DFT results

compound  case  functional  remark  bonded C–O distance [angstrom]  bonded C–Mo distance [angstrom]  length of the shortest bond from carbon to surface titanium [angstrom]  C-Ti bond length to surface (max) [angstrom]  vertical distance above the highest heavy atom of the adsorbate-free surface [angstrom]
Ti(0001) (clean surface)  C atom (in C4MoO4; bonded to O and Mo, and to 3 Ti of the surface; one of 3 alike) of reacted Mo(CO)6 (split into C4MoO4 (on Ti), C (on Ti), O (on Ti) and CO (on Ti)), adsorbed at an areal density of 0.84/nm²  r2SCAN+rVV10  other products may be lower  1.42  2.11  2.09  2.16  1.3